HSE06 gives the In₂Ga₃Sb₅(100) surface [Imm2] (t_film = 8.9 Å) a CBM depth below vacuum of 3.7 eV.

HSE06@PBE gives the (11-20) surface of MgZnO2 [R-3m] (4.5 Å film) a CBM depth below vacuum of 3.7 eV.

HSE06@PBE gives a Se(Te) center (next to 2 Bi and 1 Sb) in a sheet of BiSbTe₃ (1/12 substitution) (remark: doubtful) a CBM depth below vacuum of 4.3 eV.

HSE06@PBE predicts that the Ga₂AlP₃(112̄0) surface [P3m1] (t_film = 7.8 Å) has a CBM depth below vacuum of 3.9 eV.

LDA predicts that the In₃PAsSb(100) surface [Imm2] (t_film = 8.6 Å) has a CBM depth below vacuum of 4.3 eV.

rev-vdW-DF2 predicts that a sheet of AgAlCl4 [C2/m] (4 layers) has a CBM depth below vacuum of 3.8 eV.

PBEsol gives the In₂Ga₃As₅(100) surface [I4̄m2] (t_film = 4.1 Å) a CBM depth below vacuum of 3.9 eV.

vdW-DF-C09 gives a sheet of Hf₂ZrS₃Se₃ [Cm] (layer count 3) (remark: doubtful) a CBM depth below vacuum of 5.2 eV.

LDA gives a sheet of Sb3GaSe2S2Te2 (remark: doubtful) a CBM depth below vacuum of 4.9 eV.

r2SCAN+rVV10 predicts that a sheet of lead bromide [P3m1] (layer count 2) has a CBM depth below vacuum of 4.2 eV.

HSE03 gives the chalcopyrite zinc germanium phosphide(110) surface (t_film = 5.8 Å) a CBM depth below vacuum of 5.0 eV. In experiments on ZnGeP2 (I-42d), the electron affinity is 3.58 eV.

r²SCAN gives the RbAuI₃(100) surface [C2/m] (t_film = 11.7 Å) a CBM depth below vacuum of 4.5 eV.

LDA predicts that the tantalum pentoxide(001) surface [C2/m] (t_film = 10.3 Å) has a CBM depth below vacuum of 4.6 eV. When Ta2O5 (phase not stated) is measured, the electron affinity is 3.3 eV.

optB88-vdW gives a sheet of tetradymite (Bi₂Te₂S) [R3̄m] (layer count 2) a CBM depth below vacuum of 4.8 eV.

HSEsol predicts that the Zn₂SSe(112̄0) surface [R3m] (t_film = 7.8 Å) has a CBM depth below vacuum of 3.3 eV.

r2SCAN+D3(BJ) predicts that the chalcopyrite BeSnP₂(110) surface (t_film = 5.7 Å) has a CBM depth below vacuum of 5.1 eV.